First-principles data

| Crystal | Space group | Case | Functional | Remark | Result | expt. |
|---|---|---|---|---|---|---|
| Mn2FeAsO8 | Immm | - | r2SCAN+U | - | atomic volume 9.5 Å³ per atom | - |
| GdLaNa2Te4 | P2/m | - | r2SCAN+rVV10 | - | mass density 5.38 g/cm3; signed distance to the hull of all other phases (positive above) 5 meV atom⁻¹; cohesive energy (E_coh) 4.19 eV/atom | - |
| Al3OsRe4 | P4/mmm | - | r2SCAN | - | mass density 14.99 g/cm3; signed distance to the hull of all other phases (positive above) 22 meV atom⁻¹; cohesive energy (E_coh) 6.47 eV/atom; DOS(EF) 0.48 per eV per atom | - |
| O5Rb2SrW | Cmcm | - | r2SCAN | - | mass density 5.38 g/cm3; cohesive energy (E_coh) 5.28 eV/atom | - |
| FeO6PbSr2 | I4/m | - | r2SCAN+U | - | mass density 6.76 g/cm3; signed distance to the hull of all other phases (positive above) 61 meV atom⁻¹ | - |
| FeO3Rb2 | Cmcm | transition: Néel | r2SCAN+U fit to orders, Monte Carlo | - | Néel temperature from energy mapping 50 K | - |
| Na2Cr2CP2 | I4/mmm | - | r2SCAN+rVV10 | the magnetic order is undecided | largest atom-resolved magnetic moment 1.93 Bohr magnetons; magnetization 0.42 T; spin polarization ratio at the Fermi energy (absolute value) 78 %; energy gain of the FM state over the most stable alternative spin configuration 3.7 meV per magnetic atom | - |
| PWO (PbWO4) | I4_1/amd | - | r2SCAN | - | magnetic moment per atom 0.00 Bohr magnetons per atom | - |
| cubic AuBiCa | - | - | r2SCAN+rVV10 | - | bulk elastic modulus 61 GPa | - |
| neodymium oxybromide (NdOBr) | P4/nmm | - | PBE | 4f moments left out | magnetic moment per atom 0.00 Bohr magnetons per atom | - |
| CoMnS2 | P-4m2 | - | r2SCAN+rVV10 | the magnetic order is undecided | largest atom-resolved magnetic moment 4.04 Bohr magnetons; magnetization 0.30 T; spin polarization ratio at the Fermi energy (absolute value) 100 %; energy gain of the FM state over the most stable alternative spin configuration -243 meV per magnetic atom | - |
| NaHSO4 | P21/c | - | r2SCAN+rVV10 | - | magnetic moment per atom 0.00 Bohr magnetons per atom | - |
| orthorhombic CaTiO3 | Pnma | - | PBE | - | ΔEf -3.14 eV/atom | formation enthalpy = -1660.6 kJ/mol (298 K) |
| LaAl2 | P6/mmm | - | PBEsol | - | atomic volume 23.5 Å³ per atom | - |
| Mn2H | P-3m1 | - | PBE | - | bulk elastic modulus 275 GPa | - |
| zinc chromate (ZnCrO4) | I4_1/amd | - | r2SCAN | - | mass density 4.50 g/cm3; cohesive energy (E_coh) 4.40 eV/atom | - |